DFT results

At the HSE level, oxygen vacancy with incorporated nitrogen near the interface between amorphous SiO2 and the amorphous InGaZnO4 beneath it (1.2 Å into the amorphous InGaZnO4 from interface 2) (remark: one site in one model; this method missed its lab check) shows a Fermi level above the amorphous InGaZnO4 VBM at which charge states 0 and -1 have equal formation energy of 1.31 eV.